formula  space group  system  method  remark  result  lab value
Hg2PBr  R3m  -  PBE+D3  doubtful: it includes the strain energy of another functional's geometry  energy of formation -0.12 eV per atom  -
ReB2-type RuB2  P63/mmc  -  rev-vdW-DF2  -  density of states within about 0.2 eV of the Fermi level 0.342 states/eV per atom  -
WTeO6  P4cc  -  r²SCAN  -  energy of formation -1.61 eV per atom  -
NiHfTa2O8  P2  -  GGA-PBE  -  volume 11.7 Å³ per atom  -
BiSbI6  -  2D form  r²SCAN  doubtful: it includes the strain energy of another functional's geometry  energy of formation -0.62 eV per atom  -
SnSSe  -  2D form, strained +1% along both in-plane axes  GGA-PBE  -  electron affinity 5.12 eV  -
InGa3Sb4  I-42m  Fmm2-ordered  GGA-PBE  doubtful: it includes the strain energy of another functional's geometry  energy relative to the P-4m2 order -1.456 meV/atom  -
TaNbC2  P4/mmm  -  r²SCAN  -  density of states within about 0.2 eV of the Fermi level 0.324 states/eV per atom; mean Fermi velocity 8.960 10⁵ m/s  -
Sn5ZnO6  Pmm2  +2% [010] uniaxial strain, lateral dimensions fixed  GLLB-SC  -  mean electron mass 0.45 electron masses  -
SnPbSSe  -  2D form, strained +2.25% along both in-plane axes  PET-OMAD-S (machine-learned potential)  -  energy relative to the unstrained cell 9.898 meV/atom; mean in-plane stress, positive in tension 1.512 N/m  -
Ti2C  R-3m  -  MACE-MPA-0 (machine-learned potential)  -  volume 13.2 Å³ per atom  -
Mn2Co2N  P4/mmm  (110) in-plane biaxial strain of -2%  GGA-PBEsol  -  net moment 1.07 μB per atom  -
MgSiNSb  P3m1  -2% uniaxial strain along [0001]  SevenNet-0+D3(BJ) (machine-learned potential)  doubtful: it relaxed to a cell whose proportions differ from the given one's by over 8%  volume 18.6 Å³ per atom  -
KBiHfTiO6  F-43m  -  r²SCAN  doubtful  mean electron mass 0.30 electron masses  -
Mg2Zn3O5  Imm2  -4.5% [100] uniaxial strain, lateral dimensions fixed  GGA-PBEsol  -  calculated band gap 1.53 eV  Zn0.6Mg0.4O (alloy, wurtzite, P63mc): optical gap 4.35 eV (film, 298 K, direct-gap plot, excitonic edge, barrier layer, optical transmittance)
SnZnO2  P4/mmm  -  GGA-PBE  -  energy of formation -0.85 eV per atom  -